{"compound": "Ni2PdZn8", "space_group": "C2/m", "method": "DFT-r2SCAN", "K_0 [GPa]": 131}